Simulation summary

- polar orthorhombic Hf₀.₅Zr₀.₅O₂ (space group Pca2_1) with 12.5% of the cations replaced by Ta and 6.25% of the anions replaced by N, stress-free, one quasi-random Hf14Zr14Ta4O60N4 cell, uniform polarization reversal through the tetragonal structure: r2SCAN+rVV10 (remark: not checked against measurements; the tetragonal structure is distorted) polarisation switching barrier 68.5 meV per formula unit, relative energy of the reversed state (initial state = 0, dopants not redistributed) -0.1 meV per formula unit, Psp (half the switching charge along c) 54.4 μC cm⁻²
- cation-deficient wurtzite Zn₀.₆₇Mg₀.₃₃O with 2.08% of cation sites vacant to compensate Si on 2.08% of cation sites, stress-free, one quasi-random Zn30Mg16SiO48 cell, uniform polarization reversal through the layered hexagonal structure: GGA-PBEsol (remark: not checked against measurements) polarisation switching barrier 50.4 meV per formula unit, relative energy of the reversed state (initial state = 0, dopants not redistributed) 1.2 meV per formula unit, Psp (half the switching charge along c) 82.0 μC cm⁻²
- Sr/Si co-substituted wurtzite AlN with cation-site fractions of 8.33% Sr and 8.33% Si, stress-free, one quasi-random Al40Sr4Si4N48 cell, lowest unconstrained path found for polarization reversal in 48 formula units: r²SCAN (remark: not checked against measurements) polarisation switching barrier 77.0 meV per formula unit
- polar orthorhombic (Pca21) HfO2 with La on 6.25% of the cation sites and compensating vacancies on 1.56% of the O sites, (001) film at -3% biaxial strain, one quasi-random Hf30La2O63 cell, lowest unconstrained path found for polarization reversal in 32 formula units: GGA-PBEsol (remark: not checked against measurements; the path passes a structure below both polar states) polarisation switching barrier 25.8 meV per formula unit
- polar orthorhombic (Pca21) ZrO2 with Ga on 6.25% of the cation sites and compensating vacancies on 1.56% of the O sites, (001) film at +1% biaxial strain, one quasi-random Zr30Ga2O63 cell, lowest unconstrained path found for polarization reversal in 32 formula units: HSE06 on r2SCAN+rVV10 geometries (remark: not checked against measurements; the path passes a structure below both polar states) polarisation switching barrier 13.9 meV per formula unit
- wurtzite GaN with Mg on 12.5% of the cation sites and Sn on 12.5% of the cation sites, stress-free, one quasi-random Ga36Mg6Sn6N48 cell, lowest unconstrained path found for polarization reversal in 48 formula units: r2SCAN+rVV10 (remark: not checked against measurements) polarisation switching barrier 100.0 meV per formula unit
- polar orthorhombic (Pca21) ZrO2 with N on 3.12% of the anion sites and compensating vacancies on 1.56% of the O sites, (111) film at -2% biaxial strain, Zr32O61N2 cell, lowest unconstrained path found for polarization reversal in 32 formula units: GGA-PBEsol (remark: not checked against measurements) polarisation switching barrier 23.0 meV per formula unit
- polar Pca2₁ phase of HfO₂ with 12.5 cat.% Sc and compensating vacancies on 3.12% of O sites, (111) film at 0% biaxial strain, one quasi-random Hf28Sc4O62 cell, uniform polarization reversal through the tetragonal structure: GGA-PBEsol (remark: not checked against measurements; the tetragonal structure is distorted) polarisation switching barrier 48.7 meV per formula unit, relative energy of the reversed state (initial state = 0, dopants not redistributed) 23.6 meV per formula unit, Psp (half the switching charge along c) 43.8 μC cm⁻²
- Be/Sn co-substituted wurtzite AlN with cation-site fractions of 25% Be and 25% Sn, stress-free, one quasi-random Al24Be12Sn12N48 cell, lowest unconstrained path found for polarization reversal in 48 formula units: HSE06 on r2SCAN+rVV10 geometries (remark: not checked against measurements) polarisation switching barrier 71.1 meV per formula unit
- polar orthorhombic (Pca21) ZrO2 with Ba on 3.12% of the cation sites and Nb on 6.25% of the cation sites, stress-free, one quasi-random Zr29Nb2BaO64 cell, lowest unconstrained path found for polarization reversal in 32 formula units: LDA (remark: not checked against measurements) polarisation switching barrier 28.3 meV per formula unit
- polar orthorhombic Hf₀.₅Zr₀.₅O₂ (space group Pca2_1) with 6.25% of the cations replaced by Mg and 12.5% by Nb, stress-free, one quasi-random Hf13Zr13Nb4Mg2O64 cell, uniform polarization reversal through the tetragonal structure: r²SCAN (remark: not checked against measurements; the tetragonal structure is distorted) polarisation switching barrier 44.9 meV per formula unit, relative energy of the reversed state (initial state = 0, dopants not redistributed) -9.7 meV per formula unit, Psp (half the switching charge along c) 50.0 μC cm⁻²
- polar Pca2₁ phase of Hf₀.₅Zr₀.₅O₂ with 6.25 cat.% Ag and compensating vacancies on 4.69% of O sites, stress-free, one quasi-random Hf15Zr15Ag2O61 cell, lowest unconstrained path found for polarization reversal in 32 formula units: GGA-PBEsol (remark: not checked against measurements; its saddle is one of uniform reversal) polarisation switching barrier 14.2 meV per formula unit
- polar orthorhombic ZrO₂ (space group Pca2_1) with 6.25% of the cations replaced by Y and 3.12% by Mo, stress-free, one quasi-random Zr29Y2MoO64 cell, lowest unconstrained path found for polarization reversal in 32 formula units: r2SCAN+rVV10 (remark: not checked against measurements) polarisation switching barrier 21.2 meV per formula unit
- polar orthorhombic ZrO₂ (space group Pca2_1) with 6.25% of the cations replaced by Al and 3.12% of the anions replaced by H, stress-free, one quasi-random Zr30Al2O62H2 cell, uniform polarization reversal with oxygen crossing the cation planes, through Pbcm: LDA (remark: not checked against measurements) polarisation switching barrier 125.4 meV per formula unit, relative energy of the reversed state (initial state = 0, dopants not redistributed) 36.7 meV per formula unit, Psp (half the switching charge along c) 71.7 μC cm⁻²
- wurtzite Al0.67Sc0.33N with Mg on 4.17% of the cation sites and Hf on 4.17% of the cation sites, stress-free, one quasi-random Al28Sc16Hf2Mg2N48 cell, uniform polarization reversal through the layered hexagonal structure: HSE06 on r2SCAN+rVV10 geometries (remark: not checked against measurements; probably an upper bound) polarisation switching barrier 51.9 meV per formula unit
- La-doped polar orthorhombic (Pca2_1) Hf₀.₅Zr₀.₅O₂ with La on 6.25% of cation sites, compensating vacancies on 1.56% and uncompensated vacancies on 3.12% of the O sites, stress-free, one quasi-random Hf15Zr15La2O61 cell, uniform polarization reversal with oxygen crossing the cation planes, through Pbcm: r2SCAN+rVV10 (remark: not checked against measurements) polarisation switching barrier 123.0 meV per formula unit, relative energy of the reversed state (initial state = 0, dopants not redistributed) 12.1 meV per formula unit, Psp (half the switching charge along c) 63.1 μC cm⁻²